Calculated properties

| Compound | Space group | Case | Functional | Remark | IP [eV] |
|---|---|---|---|---|---|
| (010)-oriented Al₅P₄Sb surface | Cm | 5.9 Å thin film | EV93 | - | 5.19 |
| Pt3TeS4Se | - | neutral S vacancy (site 2 of 2) in a sheet, 36-atom cell | r2SCAN+rVV10 | doubtful | 5.38 |
| FrICl2 | R-3m | (10-10) surface, 10.9 Å film | DFT-HSE06 | - | 6.60 |
| (010)-oriented ZnBeS₂ surface | Cm | 7.2 Å thin film | BEEF-vdW | - | 6.61 |
| (010)-oriented CaBaO₂ surface | Pnma | 7.3 Å thin film | DFT-PBEsol | - | 2.85 |
| (100)-oriented Ga₂CuAsTe₂ surface | I-4m2 | 4.2 Å thin film | DFT-HSE06 | - | 4.63 |
| (100)-oriented Ga₂In₃AsSb₄ surface | Imm2 | 6.7 Å thin film | DFT-r2SCAN | - | 4.75 |
| (11-20)-oriented BiBaLi surface | P6₃/mmc | 12.4 Å thin film | mBEEF | - | 3.42 |
| (10-10)-oriented Zn₂CdSe₃ surface | P31m | 6.1 Å thin film | DFT-HSE06 | - | 6.34 |
| FrTlCl3 | - | (110) film, about 8 Å thick, with I for the outermost Cl | mBEEF | - | 5.85 |
| cesium dibromoiodide (CsIBr₂) | R-3m | (10-10) facet, 14.8 Å thin film | HSE12 | - | 6.84 |
| (100)-oriented GaInNSb surface | Pmn2₁ | 9.6 Å thin film | DFT-PBEsol | - | 4.73 |
| (010)-oriented CdTlRbSe₂ surface | C2/m | 4.4 Å thin film | DFT-r2SCAN | - | 4.09 |
| (11-20)-oriented TlSbTeO₆ surface | P312 | 10.6 Å thin film | DFT-PBEsol | - | 7.20 |
| Ga4BNP4 | Cm | (010) surface, 7.2 Å film | DFT-HSE06 | - | 5.65 |
| PbZrF6 | Cmme | (110) surface, 15.6 Å film | DFT-r2SCAN | - | 8.73 |
| (11-20)-oriented SnPbK₂As₂ surface | P3m1 | 8.4 Å thin film | DFT-PBEsol | - | 3.34 |
| (100)-oriented MnSr₂TeO₆ surface | I4/m | 11.2 Å thin film | DFT-PBEsol | not the ground state | 4.69 |
| (11-20)-oriented Cu₂MgSe₂ surface | R-3m | 15.7 Å thin film | DFT-HSE06 | - | 5.50 |
| PbGe₂Br₆ | C2/m | sheet, 3L | r2SCAN+rVV10 | - | 6.72 |
| (010)-oriented CuYO₃ surface | Pbcm | 18.2 Å thin film | DFT-r2SCAN | - | 5.62 |
| (11-20)-oriented LaK₃Br₆ surface | R-3 | 4.1 Å thin film | DFT-HSE06 | - | 6.66 |
| PdP2S6 | C2 | sheet, 3 layers | r2SCAN+D3(BJ) | - | 6.39 |
| (100)-oriented Zn₅S₃Se₂ surface | Imm2 | 3.9 Å thin film | DFT-r2SCAN | - | 6.22 |
| Al₂Mg₂S₂Se₃ | P-3m1 | sheet, 2L | optB88-vdW | - | 5.03 |
| KNa2VO4 | I-42m | (100) surface, 14.3 Å film | DFT-PBEsol | - | 6.14 |
| CuF3 | - | sheet | HISS | - | 12.71 |
| chalcopyrite CuGaSe2 | I-42d | (110) surface, 7.9 Å film | DFT-PBEsol | - | 5.18 |
| (010)-oriented Zn₃CdTe₄ surface | Cm | 8.7 Å thin film | HISS+SOC | - | 5.83 |
| ZrSnBr₆ | C2/m | sheet, 2L | HISS+SOC | - | 7.05 |
| MgCN2 | P63/mmc | (11-20) surface, 8.1 Å film | DFT-HSE06 | - | 5.92 |
| rubidium hydrosulfide (RbHS) | R3m | (11-20) facet, 7.7 Å thin film | DFT-PBEsol | - | 4.58 |